Computed values

HSE gives Ba3Y2O6 [I4/mmm] (remark: or more) an electron mass in HSE06, in the heaviest direction of 50 mₑ.
HSE predicts that TiO(SO4) [Pnma] (remark: or more) has an electron mass in HSE06, in the heaviest direction of 50 mₑ.
HSE predicts that PrTi₆As₇O₂₄ [P1] (remark: or more, without spin-orbit coupling) has an electron mass in HSE06, in the heaviest direction of 50 mₑ.
HSE predicts that SnWO₄ (tin(II) tungstate) [Pnna] (remark: or more) has an electron mass in HSE06, in the heaviest direction of 50 mₑ.
HSE gives Ca₃Al₃NbSi₂O₁₄ [P321] (remark: or more) an electron mass in HSE06, in the heaviest direction of 50 mₑ.
HSE gives Ruddlesden–Popper Sr₃Ti₂O₇ (remark: or more) an electron mass in HSE06, in the heaviest direction of 50 mₑ.